At the r²SCAN level, an O atom (bonded to 1 In and 2 Ga; 3.36 Å from the defect) at an O vacancy holding one H (charge +1; as H on metal; the missing O was bonded to 2 Ga and 1 Zn; nearest metals Ga at 1.9 Å, Zn at 1.9 Å, Ga at 2.4 Å, Ga at 3.7 Å and Zn at 3.9 Å) in amorphous In-Ga-Zn oxide (In:Ga:Zn = 1:3:2) (remark: such values missed their lab check; a learned potential made the glass) shows a ¹⁷O C_Q of -4.47 MHz and an asymmetry parameter η of the electric field gradient tensor of 0.84.
At the r²SCAN level, interstitial hydrogen near the interface between GeO₂ and Ge(001) (1.7 Å into the amorphous GeO2 from interface 1, bonded to 1 O at charge +1, bonded to 1 H at charge -1) (remark: one site in one model; one charge is only metastable; the H stays a proton, with its electrons on the stack's own atoms; the same calculation in HSE06 missed its lab check) shows an Et − Ev (+1/0), Ge of 0.45 eV.
At the r²SCAN level, the Si_Cu-C_i pair in copper (Cu) in No. 225 (108-site supercell, 4.04 Å apart, sharing 1 host neighbour, C beside 6 Cu) shows a closest C-Cu contact of 1.90 Å.
According to HSE06 on r²SCAN+rVV10 geometries, GaN with the flat-layer hexagonal structure, held unbuckled (clamped to the wurtzite phase's (0001) plane at +1% biaxial strain) (remark: not checked against measurements) has a ΔE vs. wurtzite film of 536.4 meV per formula unit.